Computed values

- NbCo2Al (P4/mmm): DFT (PBEsol) ρ 7.929 g cm⁻³, mean nearest-neighbour distance 2.497 angstrom, a-axis lattice constant 2.767 angstrom, lattice parameter c 6.504 angstrom, mean distance between the cobalt site and the 14 closest atoms 2.710 angstrom
- Sc4Se3N (Pm-3m): DFT-LDA (remark: doubtful: it includes the strain energy of another functional's geometry) formation energy per atom -1.59 eV/atom